DFT results

| compound | symmetry | functional | result |
|---|---|---|---|
| CaFe6Ge6 | Immm, #71 | r2SCAN | electric field gradient (EFG) Vzz at calcium nuclei -0.44 ×10²¹ V/m²; asymmetry parameter of the electric field gradient at Ca 0.67; size of the Ca NMR quadrupolar coupling CQ 0.432 MHz; frequency of the uppermost Ca NQR line 0.088 MHz |
| La2Ag2O2TeS | P4mm, #99 | r2SCAN | electric field gradient (EFG) Vzz at tellurium nuclei 23.2 ×10²¹ V/m²; asymmetry parameter of the electric field gradient at Te 0.00; electric field gradient (EFG) Vzz at sulfur nuclei 1.66 ×10²¹ V/m²; asymmetry parameter of the electric field gradient at S 0.00; size of the S NMR quadrupolar coupling CQ 2.79 MHz; frequency of the uppermost S NQR line 1.39 MHz |
| Ca2AuGa3Al4 | P-4m2, #115 | r2SCAN | electric field gradient (EFG) Vzz at calcium nuclei 0.62 ×10²¹ V/m²; asymmetry parameter of the electric field gradient at Ca 0.96; size of the Ca NMR quadrupolar coupling CQ 0.614 MHz; frequency of the uppermost Ca NQR line 0.119 MHz |
| LaMn2GeC | Cmcm, #63 | r2SCAN | electric field gradient (EFG) Vzz at lanthanum nuclei 10.5 ×10²¹ V/m²; asymmetry parameter of the electric field gradient at La 0.57; size of the La NMR quadrupolar coupling CQ 52.4 MHz; frequency of the uppermost La NQR line 10.8 MHz; electric field gradient (EFG) Vzz at manganese nuclei -6.15 ×10²¹ V/m²; asymmetry parameter of the electric field gradient at Mn 0.64 |
| FePdCu | P21/m, #11 | r2SCAN | electric field gradient (EFG) Vzz at copper nuclei -0.79 ×10²¹ V/m²; asymmetry parameter of the electric field gradient at Cu 0.65; size of the Cu NMR quadrupolar coupling CQ 4.21 MHz; frequency of the uppermost Cu NQR line 2.25 MHz |
| BaSrSnSe4 | Ama2, #40 | r2SCAN+rVV10 | electric field gradient (EFG) Vzz at barium nuclei -8.20 ×10²¹ V/m²; asymmetry parameter of the electric field gradient at Ba 0.13; size of the Ba NMR quadrupolar coupling CQ 46.8 MHz; frequency of the uppermost Ba NQR line 23.5 MHz; electric field gradient (EFG) Vzz at strontium nuclei -7.32 ×10²¹ V/m²; asymmetry parameter of the electric field gradient at Sr 0.12 |
| BaPbZn2F8 | I-4, #82 | r2SCAN | electric field gradient (EFG) Vzz at barium nuclei -4.29 ×10²¹ V/m²; asymmetry parameter of the electric field gradient at Ba 0.00; size of the Ba NMR quadrupolar coupling CQ 24.5 MHz; frequency of the uppermost Ba NQR line 12.2 MHz; electric field gradient (EFG) Vzz at lead nuclei -2.07 ×10²¹ V/m²; asymmetry parameter of the electric field gradient at Pb 0.00 |
| SrCa3Pd8 | R3m, #160 | r2SCAN | electric field gradient (EFG) Vzz at strontium nuclei 0.19 ×10²¹ V/m²; asymmetry parameter of the electric field gradient at Sr 0.00; size of the Sr NMR quadrupolar coupling CQ 1.42 MHz; frequency of the uppermost Sr NQR line 0.237 MHz |